Calculations on PbB2F8 [C2/m] with HSE yield a calculated smallest valence-to-conduction band separation at the same k-point of 7.98 eV, a calculated energy gap including spin-orbit interaction of 6.85 eV and a calculated minimum vertical band gap in the presence of SOC of 7.20 eV.

With r²SCAN, we obtain for Y2IrInC [P4/mmm] a principal EFG component Vzz at the Y site of -12.0 ×10²¹ V/m², a ηQ(Y) of 0.83, a principal EFG component Vzz at the In site of -11.0 ×10²¹ V/m², a ηQ(In) of 0.00, an In NQCC (absolute value) of 206 MHz and a position of the highest-frequency peak in the indium NQR spectrum of 34.4 MHz.